First-principles data

AgO$_6$TeV [No. 163]; r2SCAN (remark: has imaginary modes); frequency of the most unstable phonon mode -102 cm^-1
Ruddlesden-Popper Ba$_3$S$_7$Zr$_2$ [No. 139]; r²SCAN+rVV10 (remark: has imaginary modes); frequency of the most unstable phonon mode -63 cm^-1; phonon cut-off frequency ν$_{max}$ 460 cm^-1; highest zone-centre LO frequency 433 cm^-1
CrGaLa$_3$S$_7$ [No. 173]; r2SCAN (remark: has imaginary modes); frequency of the most unstable phonon mode -210 cm^-1; phonon cut-off frequency ν$_{max}$ 390 cm^-1; highest zone-centre LO frequency 390 cm^-1
YSeS [Immm]; r2SCAN (remark: has imaginary modes); frequency of the most unstable phonon mode -97 cm^-1; phonon cut-off frequency ν$_{max}$ 323 cm^-1; highest zone-centre LO frequency 319 cm^-1
BiHgN [No. 2]; r²SCAN+rVV10 (remark: has imaginary modes); frequency of the most unstable phonon mode -37 cm^-1; phonon cut-off frequency ν$_{max}$ 2378 cm^-1
Ni$_2$O$_6$TeZn [No. 58]; r²SCAN+U (remark: has imaginary modes); frequency of the most unstable phonon mode -131 cm^-1; phonon cut-off frequency ν$_{max}$ 871 cm^-1; highest zone-centre LO frequency 871 cm^-1
Cu$_2$NiO$_4$ [No. 88]; r²SCAN+U (remark: has imaginary modes); frequency of the most unstable phonon mode -68 cm^-1; phonon cut-off frequency ν$_{max}$ 689 cm^-1; highest zone-centre LO frequency 688 cm^-1
As$_2$S$_4$Sr [No. 9]; r²SCAN+rVV10 (remark: has imaginary modes); frequency of the most unstable phonon mode -20 cm^-1; phonon cut-off frequency ν$_{max}$ 402 cm^-1; highest zone-centre LO frequency 402 cm^-1
Ca$_3$La$_4$O$_9$ [No. 146]; r2SCAN (remark: has imaginary modes); frequency of the most unstable phonon mode -83 cm^-1; phonon cut-off frequency ν$_{max}$ 603 cm^-1
Ba$_2$CaIn$_2$O$_6$ [No. 139]; r2SCAN (remark: has imaginary modes); frequency of the most unstable phonon mode -104 cm^-1; phonon cut-off frequency ν$_{max}$ 699 cm^-1; highest zone-centre LO frequency 669 cm^-1
CoFeLa$_2$O$_8$Sr$_2$ [No. 6]; r²SCAN+U (remark: has imaginary modes); frequency of the most unstable phonon mode -41 cm^-1; phonon cut-off frequency ν$_{max}$ 720 cm^-1; highest zone-centre LO frequency 687 cm^-1
CK$_3$MgO$_7$P [No. 59]; r2SCAN (remark: has imaginary modes); frequency of the most unstable phonon mode -18 cm^-1; phonon cut-off frequency ν$_{max}$ 1569 cm^-1; highest zone-centre LO frequency 1569 cm^-1
ZnMoO4 [C2/m]; r2SCAN (remark: has imaginary modes); frequency of the most unstable phonon mode -40 cm^-1; phonon cut-off frequency ν$_{max}$ 1013 cm^-1; highest zone-centre LO frequency 1012 cm^-1
KMnPO4·H2O [Pmn21]; r²SCAN+U (remark: has imaginary modes); frequency of the most unstable phonon mode -76 cm^-1; phonon cut-off frequency ν$_{max}$ 3595 cm^-1; highest zone-centre LO frequency 3595 cm^-1
FrO$_8$P$_2$U [No. 164]; r²SCAN+U (remark: has imaginary modes); frequency of the most unstable phonon mode -63 cm^-1; phonon cut-off frequency ν$_{max}$ 1265 cm^-1
In3(BF4)F2 [Cmcm]; r²SCAN+rVV10 (remark: has imaginary modes); frequency of the most unstable phonon mode -46 cm^-1; phonon cut-off frequency ν$_{max}$ 1129 cm^-1; highest zone-centre LO frequency 1129 cm^-1
Zn2TeF8 [C2/m]; r2SCAN (remark: has imaginary modes); frequency of the most unstable phonon mode -194 cm^-1; phonon cut-off frequency ν$_{max}$ 562 cm^-1
Li$_3$Nb$_4$O$_{12}$ [No. 1]; r2SCAN (remark: has imaginary modes); frequency of the most unstable phonon mode -29 cm^-1
Al$_8$La$_7$O$_{24}$Y [No. 221]; r2SCAN (remark: has imaginary modes); frequency of the most unstable phonon mode -144 cm^-1; phonon cut-off frequency ν$_{max}$ 801 cm^-1
MoPt$_2$ [No. 71]; r2SCAN (remark: has imaginary modes); frequency of the most unstable phonon mode -100 cm^-1; phonon cut-off frequency ν$_{max}$ 232 cm^-1
O$_6$ScTaTi [No. 102]; r2SCAN (remark: has imaginary modes); frequency of the most unstable phonon mode -27 cm^-1; phonon cut-off frequency ν$_{max}$ 841 cm^-1
lead monotelluride (PbTe) [No. 194]; r²SCAN+rVV10 (remark: has imaginary modes); frequency of the most unstable phonon mode -57 cm^-1; phonon cut-off frequency ν$_{max}$ 123 cm^-1
Cu$_2$O$_9$RuSr$_3$ [No. 164]; r2SCAN (remark: has imaginary modes); frequency of the most unstable phonon mode -95 cm^-1
BaMnSe$_3$Sr [No. 63]; r²SCAN+rVV10 (remark: has imaginary modes); frequency of the most unstable phonon mode -30 cm^-1; phonon cut-off frequency ν$_{max}$ 244 cm^-1; highest zone-centre LO frequency 243 cm^-1
FeMoNbO$_6$ [No. 102]; r²SCAN+U (remark: has imaginary modes); frequency of the most unstable phonon mode -37 cm^-1; phonon cut-off frequency ν$_{max}$ 842 cm^-1
As2Se5 [Fdd2]; r²SCAN+rVV10 (remark: has imaginary modes); frequency of the most unstable phonon mode -9 cm^-1; phonon cut-off frequency ν$_{max}$ 301 cm^-1; highest zone-centre LO frequency 301 cm^-1
BaRbS$_4$Ta [No. 62]; r²SCAN+rVV10 (remark: has imaginary modes); frequency of the most unstable phonon mode -18 cm^-1; phonon cut-off frequency ν$_{max}$ 476 cm^-1; highest zone-centre LO frequency 476 cm^-1
inverse spinel Mg2TiO4 [Imma]; r2SCAN (remark: has imaginary modes); frequency of the most unstable phonon mode -37 cm^-1; phonon cut-off frequency ν$_{max}$ 802 cm^-1; highest zone-centre LO frequency 802 cm^-1
B$_2$F$_{10}$HPr [No. 11]; r2SCAN (remark: has imaginary modes); frequency of the most unstable phonon mode -21 cm^-1; phonon cut-off frequency ν$_{max}$ 3341 cm^-1; highest zone-centre LO frequency 3341 cm^-1
Li$_2$P$_2$S$_6$ [No. 12]; r2SCAN (remark: has imaginary modes); frequency of the most unstable phonon mode -16 cm^-1; phonon cut-off frequency ν$_{max}$ 670 cm^-1; highest zone-centre LO frequency 670 cm^-1
MnCr3Se8 [R-3m]; r²SCAN+rVV10 (remark: has imaginary modes); frequency of the most unstable phonon mode -53 cm^-1; phonon cut-off frequency ν$_{max}$ 272 cm^-1
CuO$_4$Ru [No. 88]; r²SCAN+rVV10 (remark: has imaginary modes); frequency of the most unstable phonon mode -94 cm^-1